Calculated properties

| compound | space group | theory | result |
|---|---|---|---|
| KNiIrF6 | Imma, orthorhombic | r2SCAN+U | mean Bader basin volume (K) 23.2 Å³; mean Bader basin volume (Ni) 8.6 Å³; mean Bader basin volume (Ir) 14.4 Å³; mean Bader basin volume (F) 14.1 Å³ |
| CaMgCuAl | C2/m | r2SCAN | mean Bader basin volume (Ca) 15.1 Å³; mean Bader basin volume (Mg) 18.7 Å³; mean Bader basin volume (Cu) 26.6 Å³; mean Bader basin volume (Al) 24.6 Å³ |
| Zr2(AsO4)2(SO4) | Cc, monoclinic | r2SCAN | mean Bader basin volume (Zr) 10.2 Å³; mean Bader basin volume (As) 7.7 Å³; mean Bader basin volume (S) 3.5 Å³; mean Bader basin volume (O) 17.4 Å³ |
| Zr5Ir6In | Immm, orthorhombic | r2SCAN | mean Bader basin volume (Zr) 12.4 Å³; mean Bader basin volume (Ir) 22.2 Å³; mean Bader basin volume (In) 14.9 Å³ |
| Zr2Zn3Al | Pmm2, orthorhombic | r2SCAN | mean Bader basin volume (Zr) 15.9 Å³; mean Bader basin volume (Zn) 18.9 Å³; mean Bader basin volume (Al) 14.9 Å³ |
| RbTlAgI3 | P2_1/m, monoclinic | r2SCAN+rVV10 | mean Bader basin volume (Rb) 29.5 Å³; mean Bader basin volume (Tl) 33.1 Å³; mean Bader basin volume (Ag) 22.9 Å³; mean Bader basin volume (I) 50.0 Å³ |
| Rb2TiI4F2 | C2/m, monoclinic | r2SCAN+rVV10 | mean Bader basin volume (Rb) 29.5 Å³; mean Bader basin volume (Ti) 9.0 Å³; mean Bader basin volume (I) 50.6 Å³; mean Bader basin volume (F) 18.6 Å³ |
| Sc2TiNiIr2Al3 | Amm2, orthorhombic | r2SCAN | mean Bader basin volume (Sc) 10.3 Å³; mean Bader basin volume (Ti) 9.9 Å³; mean Bader basin volume (Ni) 25.4 Å³; mean Bader basin volume (Ir) 28.9 Å³; mean Bader basin volume (Al) 9.6 Å³ |
| Cs3Pb2NpS6 | C2/m, monoclinic | r2SCAN+rVV10 | mean Bader basin volume (Cs) 36.6 Å³; mean Bader basin volume (Pb) 25.4 Å³; mean Bader basin volume (Np) 18.5 Å³; mean Bader basin volume (S) 31.3 Å³ |
| Mg2Al2Te5 | P-3m1, trigonal | r2SCAN+rVV10 | mean Bader basin volume (Mg) 6.6 Å³; mean Bader basin volume (Al) 9.0 Å³; mean Bader basin volume (Te) 47.5 Å³ |
| YMnInS3 | Pnma, orthorhombic | r2SCAN+rVV10 | mean Bader basin volume (Y) 14.2 Å³; mean Bader basin volume (Mn) 12.7 Å³; mean Bader basin volume (In) 28.7 Å³; mean Bader basin volume (S) 30.7 Å³ |
| MnPd14Ga | P4/mmm, tetragonal | r2SCAN | mean Bader basin volume (Mn) 10.6 Å³; mean Bader basin volume (Pd) 15.4 Å³; mean Bader basin volume (Ga) 11.7 Å³ |